HSE06 ΔSCF on r2SCAN+rVV10 geometries run on α-cristobalite SiO2(101) with 4.9 single silanols per nm², C atom (in C6H15HfN2; bonded to 3 H and C; 4.1 Å above the adsorbate-free surface's top heavy atom) of the adsorbed product of the step O-Hf(NEtMe)3* → O-Hf(NEtMe)(NMeCHMe)* + HNEtMe (earlier: Hf(NEtMe)4 binds at O-H and loses NEtMe as HNEtMe), coverage 0.61 per nm² (remark: its lab check passed, but had no case like this; the product may have lower forms) finished: BE(C 1s) relative to E_vac of the surface prior to adsorption (single-line experimental calibration) = 289.96 eV
HSE06 run on N on O's site in amorphous InGaZnO4 of low density (4.75 g/cm³), at an O site originally bonded to Ga at 1.86 Å, Ga at 1.89 Å, In at 2.23 Å (remark: a learned potential made the glass; not checked against measurements, and a related check on crystals missed; a single hole may be bound too weakly; one site in one model; includes a lasting rearrangement of the glass) finished: effective two-electron correlation energy (U_eff) = -0.60 eV